First-principles data

AlCdPS (space group R3m) by PBEsol → elastic constant C13 47.37 GPa, elastic constant C33 140.0 GPa, elastic constant C44 26.50 GPa, Poisson's ratio (Hill average) 0.317, longitudinal speed of sound in a polycrystal 5.515 km/s, transverse speed of sound in a polycrystal 2.857 km/s
Co2InMn (space group Fm-3m) by PBEsol → formation energy 0.08 eV per atom